First-principles data

β-Si₃N₄, C_N-Al_Si complex, charge +1, spin 1/2, on the N site with 3 Si at a mean 1.73 Å, about C1 symmetry, nucleus: N with 2 Si at 1.71 Å and 1 Al at 1.79 Å, 3.07 Å from the atom with the most spin
functional: HSE
¹⁴N principal hyperfine coupling constant (smallest in magnitude): 6.52 MHz
¹⁴N A-tensor eigenvalue of intermediate magnitude: 6.64 MHz
largest-magnitude principal value of the ¹⁴N hyperfine tensor: 15.4 MHz
core spin-polarisation contribution to the ¹⁴N Fermi contact term: -2.73 MHz